Calculated properties

| Crystal | Symmetry | System | Theory | Remark | Result |
|---|---|---|---|---|---|
| Ti₅Ta | P1̄ | - | DFT (PBEsol) | - | lowest q = 0 optical phonon frequency ν_opt (minus sign if imaginary) -45.94 cm-1 |
| ScAl3N4 | R3m | +1.5% biaxial strain in the (0001) plane, other dimensions held | r2SCAN meta-GGA | - | lowest q = 0 optical phonon frequency ν_opt (minus sign if imaginary) 106.3 cm-1; direction-averaged optical dielectric constant 4.946; static refractive index n(0) averaged over directions 2.224; linear birefringence (e-ray index minus o-ray index) -0.058 |
| BaPtSi₃ | I4mm | - | optB88-vdW | - | lowest q = 0 optical phonon frequency ν_opt (minus sign if imaginary) 112.5 cm-1 |
| Ga₅PAsSb₃ | R3m | +1% uniaxial deformation along [112̄0] | r2SCAN meta-GGA | - | lowest q = 0 optical phonon frequency ν_opt (minus sign if imaginary) 37.33 cm-1 |
| Mg₂PtPd | P4/mmm | - | DFT (PBEsol) | - | lowest q = 0 optical phonon frequency ν_opt (minus sign if imaginary) 96.32 cm-1 |
| TiMo₂ | P4/nmm | - | PET-MAD-S 1.6 (machine-learned potential) | - | lowest q = 0 optical phonon frequency ν_opt (minus sign if imaginary) 96.17 cm-1 |
| ScAu₅ | F4̄3m | - | DFT-LDA | - | lowest q = 0 optical phonon frequency ν_opt (minus sign if imaginary) -45.90 cm-1 |
| Al3P2As | I-4m2 | at 1 GPa | r2SCAN meta-GGA | - | lowest q = 0 optical phonon frequency ν_opt (minus sign if imaginary) 115.9 cm-1; isotropic average of the lattice thermal conductivity tensor at room temperature 56.36 W m-1 K-1; lattice contribution to the thermal conductivity normal to the c axis at room temperature 64.08 W m-1 K-1; Tr(κL)/3 at room temperature with zero isotopic mass variance 56.36 W m-1 K-1 |
| B8 BaO | - | -3% isotropic strain within the (112̄0) plane | rigid-ion Morse (force field) | - | lowest q = 0 optical phonon frequency ν_opt (minus sign if imaginary) 88.93 cm-1 |
| HfWSe₂Te₂ | P6̄m2 | - | rVV10 | - | lowest q = 0 optical phonon frequency ν_opt (minus sign if imaginary) 17.21 cm-1 |
| Pt5Pb | Cmmm | - | r2SCAN meta-GGA | - | lowest q = 0 optical phonon frequency ν_opt (minus sign if imaginary) 52.69 cm-1 |
| Mn5Si | R32 | - | r2SCAN meta-GGA | doubtful | lowest q = 0 optical phonon frequency ν_opt (minus sign if imaginary) 126.4 cm-1 |